First-principles data

Co(0001) with adsorbed cyclo-CH2CHCHCHCHCH by rev-vdW-DF2 (remark: this method missed its lab check) → formation energy with CH4(g) and H2(g) as reference states 4.81 eV
NiAl [Pm-3m, cubic], (4 4 -1) surface, unreconstructed vicinal with (110) terraces, next-to-lowest-energy edge termination in PBEsol with chemical potentials halfway between their limits, least coordinated site 7-coordinate Ni, 0.5 Al missing per repeat compared with bulk and terraces by LDA on rescaled PBEsol geometries (remark: not checked against measurements) → surface energy (chemical potentials midway between the pure elements' limits) 2.19 J/m²
one Zn atom on free-standing pristine monolayer 1H-MoS2 by r²SCAN+rVV10 (remark: not checked against measurements) → out-of-plane migration barrier through the layer from the landing site 5.18 eV
oxygen vacancy near the Si4O5N2/Si(001) interface, 0.6 Å into the Si from interface 2, at a site bonded to 2 Si, Fermi level at the VBM of Si, against O2 molecules by r2SCAN (remark: one site in one model; a nearby site is lower; a lower state of another sort isn't counted; not checked against measurements) → E_f (q = 0) 4.25 eV
Cl interstitial in low-density amorphous InGaZnO4 (4.75 g/cm³), site-averaged, Fermi level at the conduction band minimum (n-type limit), ½Cl2 reference by HSE06 (remark: a learned potential made the glass; not checked against measurements) → E_f (q = -1) -1.87 eV
interstitial H in a stack of amorphous SiO2 between Mo(110) electrodes with 1.8 more O per nm², 7.1 Å from the electrode's outer plane at interface 1, in the amorphous SiO2, 8.9×10¹³ per cm² by r2SCAN (remark: one site in one model; another charge is nearly as low) → charge state at the electrode Fermi level 0.00 e, number of electrons the electrode gains from the defect, from Bader analysis -0.02, charge state of the H atom by Bader charge partitioning 0.64 e, nearest-neighbor distance of the H atom, to O 0.970 Å
CoAl [Pm-3m, cubic], free-standing 0.8 nm thick (110) film, slab of 4 atomic layers, ordered Cl adlayer (8.9 atoms/nm²) on the top surface, 300 K, transport along [001] by RPBE on rescaled PBEsol geometries (remark: not checked against measurements; the adsorbed atoms are so close that they probably repel and overlap) → conductance per unit width in the ballistic limit 8.72 G₀/nm, ballistic conductance normalised to cross-sectional area 0.832 ×10¹⁵ S/m², ratio of ballistic conductance per cross-sectional area to that of the bulk 1.78, fraction of bulk conductivity at the same constant scattering time 1.22, ballistic conductance relative to the clean film along the same crystal direction 0.945
graphite (0001), one impact of a neutral 42 eV Ar atom, incidence: normal, aim offset: 0.1 Å from center of widest top-layer gap, impact parameters: 1.32 Å (C, top) and 1.36 Å (C, top), slab: 0 K, depth origin: highest host atom (negative = above) by r²SCAN molecular dynamics (remark: the total energy wasn't well conserved; one trajectory, not a mean) → kinetic energy of the projectile at t = 0.9 fs 42.01 eV, kinetic energy of the projectile at t = 5.5 fs 41.53 eV, kinetic energy of the projectile at t = 10.1 fs 38.08 eV, kinetic energy of the projectile at t = 15.2 fs 24.93 eV, kinetic energy of the projectile at t = 17.7 fs 16.68 eV, kinetic energy of the projectile at t = 24.9 fs 2.71 eV
clean (110) facet of Mo, H2 adsorbed on a full inhibitor layer of acetic acid (bound by AcOH → C2H3O* + O* + ½ H2; 3.9 per nm²), 1.54 nm² supercell, gas pressure 10 Pa by transition-state theory on r²SCAN+rVV10 (remark: this method missed its lab check on layers' densities and losses) → common logarithm of the fraction of sites occupied by the intact molecule at equilibrium at 250 °C, disregarding reactions -7.4
O vacancy near the interface of SiO2 on both polar faces of 4H-SiC, 4H-SiC(000-1)/a-SiO2, C face, interface 2, 5.3 Å into a-SiO2, site coordinated by 2 Si by HISS (remark: one site in one model; the same calculation in HSE06 missed its lab check) → position of the +2/0 charge transition level relative to the valence-band maximum of 4H-SiC 0.86 eV
interstitial vanadium inside the layer in free-standing monolayer 2H-WSe2 by r²SCAN+rVV10 (remark: the same atoms are lower as another defect; not checked against measurements) → E_form (neutral, bcc V reference) 3.32 eV
amorphous Ga-Zn oxide (Ga:Zn = 1:2), O atom (neighbours Ga at 1.82 Å (which has 4 O), Zn at 2.00 Å (4 O), Zn at 2.09 Å (5 O), Ga at 2.14 Å (5 O); 3.15 Å from the defect) at an O vacancy holding two H (charge 0; as two H on metals; the missing O was bonded to 2 Ga and 1 Zn; nearest metals Ga at 1.8 Å, Zn at 2.0 Å, Zn at 2.5 Å, Zn at 2.6 Å and Zn at 3.5 Å) by LAK ΔSCF on r²SCAN geometries (remark: not checked against measurements; a learned potential made the glass; includes a lasting rearrangement of the glass) → ΔBE(O 1s) relative to the O mean in the defect-free film 0.09 eV
a-In-Zn-O (cation ratio In:Zn = 1:3), In atom (bonded to 4 O; to 5 O without the defect; 2.46 Å from the defect) at an O vacancy holding two H (charge +2; as one H on metal and a hydroxyl; the missing O was bonded to 2 In and 2 Zn; nearest metals Zn at 1.8 Å, Zn at 2.3 Å, In at 2.5 Å, In at 2.6 Å and Zn at 2.8 Å) by HSE06 on r²SCAN geometries (remark: such values missed their lab check, which had only other elements; a learned potential made the glass) → C_Q (e²qQ/h) of ¹¹⁵In -158 MHz
Hf2Pd [Fd-3m, cubic], r2SCAN-optimized geometry by PBEsol + Boltzmann transport with a constant mean free path (remark: the same calculation in r2SCAN missed its lab check; it has a gap, or nearly one, in some functional, so may be no metal) → ordinary Hall coefficient for ω_cτ ≪ 1 at 295 K (R_H < 0 for electrons) 5.41 ×10⁻¹⁰ m³/C
Mo ad-cluster of 4 atoms on Ta(110), energetically preferred flat adsorption geometry by r²SCAN+rVV10 → shortest Mo-Mo distance in the cluster 2.51 Å, minimum distance to surface Ta atoms 2.55 Å, cluster net charge from Bader analysis -1.20 e, m_s of the cluster (Hirshfeld, net) 0.0 μB, adhesion energy relative to the free cluster frozen in its supported geometry (positive = bound) 14.76 eV
MoO2Cl2 adsorption complex on hydroxylated wz-ZnO(10-10) (3.0 terminal OH/nm², 3.0 bridging OH/nm², 3.0 H2O/nm²), coverage 0.75 per nm², reacted: split into MoO3HCl (with OH from the surface, unbound) and Cl (on Zn), 1 Mo-Cl bond opened by ωB97M-V//r²SCAN+rVV10 (remark: not checked against measurements; other products may be lower) → adsorption energy with surface reaction, referenced to the gas-phase molecule (exothermic negative) -1.51 eV